Computed values

ordered Sc₂Se₁.₅Te₁.₅ in R3̄m, under biaxial strain of -1.5% in the (0001) plane by r²SCAN+D3(BJ) → hole mass (harmonic mean over directions) 0.316 m_e, energy relative to the unstrained cell 4.368 meV/atom, mean in-plane stress, positive in tension -1.699 GPa
FePd8Cu2 in C2/m, +2% biaxial strain in the (001) plane, other dimensions held by EAM (force field) → energy relative to the unstrained cell 13.57 meV/atom, mean in-plane stress, positive in tension 7.346 GPa
InAlWO6 in P-31c, +1.2% biaxial strain in the (11-20) plane by r²SCAN → volume 11.2 Å³/atom
RhKSe₂ in R3̄m, +2% [0001] uniaxial strain, lateral dimensions fixed by mBJ → mean electron effective mass 0.45 m_e